Computed values

| Crystal | Symmetry | System | Functional | Magnetic moment [Bohr magnetons per atom] |
|---|---|---|---|---|
| Fe₄PtPdNi₂ | Pmm2, orthorhombic | biaxially strained by -4.5% in the (100) plane | DFT-r2SCAN | 1.79 |
| ilmenite-type MnGeO₃ | - | uniaxially strained by -1% along [0001] | DFT-PBE | 0.00 |
| CoNiO₄ | - | free-standing 2D crystal | DFT-HSE06 | 0.17 |
| BaVN₂O₈ | C2/m, monoclinic | - | DFT-r2SCAN | 0.08 |